RbAg3S2 (space group C2/m) by HSE06 hybrid DFT -> calculated direct band gap 1.277 eV